First-principles data

formula, system, method, remark, result
clean (0001) surface of ruthenium, "reaction [C2H5O]* + Ru(PhEt)(Et-chd) → [C2H5O]Ru(PhEt)* + Et-chd (Ru(PhEt)(Et-chd) = (1-ethyl-1,4-cyclohexadiene)(ethylbenzene)ruthenium) at a full inhibitor layer of ethanol (bound by EtOH → C2H5O* + ½ H2; 5.7 per nm²), in-plane cell area 1.57 nm², pressure of the gas 10 Pa", transition-state theory on rev-vdW-DF2//r²SCAN+rVV10, "not checked against measurements; from a constrained structure, not a true saddle; the products lie above the transition state; with estimated vibrations", decadic logarithm of the reaction probability per incident molecule at 250 °C -27.3
a-HfO2 (6.7 OH/nm²), "reaction OH* + Hhfac → hfac* + H2O (Hhfac = hexafluoroacetylacetone (enol)), in-plane cell area 1.19 nm², pressure of the gas 10 Pa", transition-state theory on rev-vdW-DF2//r²SCAN+rVV10, this method missed its lab check on sticking probabilities; one patch of a glass that a learned potential made, decadic logarithm of the reaction probability per incident molecule at 250 °C -1.2
pristine TiN(100), "reaction [C6H6N]* + InMe3 → Me* + [C6H6N]InMe2 (InMe3 = trimethylindium) at a full inhibitor layer of aniline (bound by aniline → C6H6N* + ½ H2; 4.5 per nm²), in-plane cell area 1.78 nm², pressure of the gas 10 Pa", transition-state theory on optB88-vdW//r²SCAN+rVV10, not checked against measurements; no saddle was found; the products lie above the transition state; with estimated vibrations, decadic logarithm of the reaction probability per incident molecule at 250 °C -18.0
"hydroxylated monoclinic ZrO2(-111), with 4.5 bridging OH per nm²", "reaction MoCl5 → MoCl4* + Cl* at a full inhibitor layer of butanal (bound by butanal + H* → C4H9O*; 3.0 per nm²), less one molecule per cell,, 1.33 nm² cell, gas at 10 Pa", transition-state theory on optB88-vdW//r²SCAN+rVV10, not checked against measurements; an unconfirmed saddle; the true top may be higher; with estimated vibrations, decadic logarithm of the reaction probability per incident molecule at 400 °C 0.0
methylated amorphous SiO2 with 2.8 × 10¹⁴ Si-CH3/cm² and 1.4 × 10¹⁴ OH/cm² (SiOCH model), "reaction O-H* + Cu(hfac)2 → O-Cu(hfac)* + Hhfac (Cu(hfac)2 = bis(hexafluoroacetylacetonato)copper) at a full inhibitor layer of (dimethylamino)trimethylsilane (bound by SiMe3(NMe2) + H* → SiC3H9* + C2H7N; 0.7 per nm²), in-plane cell area 1.45 nm², pressure of the gas 10 Pa", transition-state theory on ωB97M-V//r²SCAN+rVV10, not checked against measurements; no saddle was found; one patch of a glass that a learned potential made; the products lie above the transition state; the slab may have a lower form; with estimated vibrations, decadic logarithm of the reaction probability per incident molecule at 250 °C -11.1
clean (110) surface of tungsten, "reaction [C5H7O2]* + Mo(C6H6)2 → [C5H7O2]Mo(C6H6)* + C6H6 at a full inhibitor layer of acetylacetone (enol) (bound by Hacac → C5H7O2* + ½ H2; 2.7 per nm²), in-plane cell area 1.48 nm², pressure of the gas 10 Pa", transition-state theory on optB88-vdW//r²SCAN+rVV10, "not checked against measurements; a structure isn't fully relaxed; from a constrained structure, not a true saddle; with estimated vibrations", decadic logarithm of the reaction probability per incident molecule at 250 °C -15.9
amorphous Si3N4 with 4.3 NH2 and 4.3 NH per nm², "reaction N-H* + Ru(dmpd)2 → N-Ru(dmpd)* + Hdmpd (Ru(dmpd)2 = bis(2,4-dimethylpentadienyl)ruthenium), 1.16 nm² cell, gas at 10 Pa", transition-state theory on optB88-vdW//r²SCAN+rVV10, r2SCAN+rVV10 missed its lab check on sticking probabilities; its edge-sharing tetrahedra may be unusually reactive; one patch of a glass that a learned potential made; the slab has a lower form, decadic logarithm of the reaction probability per incident molecule at 250 °C -6.7
"AlN(0001) with a mixed 3:1 NH2:NH3 termination, one group on every top Al atom", "reaction Mo(PhEt)2 → Mo(PhEt)* + PhEt (Mo(PhEt)2 = bis(ethylbenzene)molybdenum), in-plane cell area 1.00 nm², pressure of the gas 10 Pa", transition-state theory on rev-vdW-DF2//r²SCAN+rVV10, "this method missed its lab check on sticking probabilities; a higher saddle may lie on the way; a lower path may exist; a structure isn't fully relaxed; an unconfirmed saddle; from a constrained structure, not a true saddle; the polar slab has an unscreened field", decadic logarithm of the reaction probability per incident molecule at 250 °C -15.9
clean (110) surface of molybdenum, "reaction C8H18O3P* + H2 → OctPO3H2 + H* at a full inhibitor layer of octylphosphonic acid (bound by OctPO3H2 → PC8H18O3* + ½ H2; 5.9 per nm²), in-plane cell area 1.54 nm², pressure of the gas 10 Pa", transition-state theory on rev-vdW-DF2//r²SCAN+rVV10, r2SCAN+rVV10 missed its lab check on layers' densities and losses, decadic logarithm of the reaction probability per incident molecule at 250 °C -14.4
amorphous-like RuO2 layer on Ru(0001) with 3.8 surface OH per nm² (modelling Ru's native oxide), "reaction [C4H9S]* + MoCl5 → Cl* + [C4H9S]MoCl4 at a full inhibitor layer of butanethiol (bound by BuSH + OH* → C4H9S* + H2O; 3.8 per nm²), less one molecule per cell,, in-plane cell area 1.57 nm², pressure of the gas 10 Pa", transition-state theory on optB88-vdW//r²SCAN+rVV10, "not checked against measurements; from a constrained structure, not a true saddle; its electronic state is in doubt; one patch of a glass that a learned potential made; the reference layer relaxed to a lower form; with estimated vibrations", decadic logarithm of the reaction probability per incident molecule at 400 °C -1.7
clean (111) surface of copper, "reaction C2H2N3* + H2O → triazole + OH* at a full inhibitor layer of 1,2,4-triazole (bound by triazole → C2H2N3* + ½ H2; 5.4 per nm²), in-plane cell area 1.48 nm², pressure of the gas 10 Pa", transition-state theory on optB88-vdW//r²SCAN+rVV10, "r2SCAN+rVV10 missed its lab check on layers' densities and losses; an upper limit; from a constrained structure, not a true saddle; with estimated vibrations", decadic logarithm of the reaction probability per incident molecule at 250 °C -3.3
amorphous TiO2 with 4.1 OH per nm², "reaction O-H* + HfCl4 → O-HfCl3* + HCl at a full inhibitor layer of trimethoxy(propyl)silane (bound by Si(nPr)(OMe)3 + H* → SiC5H13O2* + CH4O; 2.0 per nm²), 1.46 nm² cell, gas at 10 Pa", transition-state theory on optB88-vdW//r²SCAN+rVV10, "not checked against measurements; from a constrained structure, not a true saddle; one patch of a glass that a learned potential made; the rate leaves out the wait in a deeper state, so may be far too fast; the top may be a constrained point on the way into the layer; with estimated vibrations", decadic logarithm of the reaction probability per incident molecule at 250 °C -0.1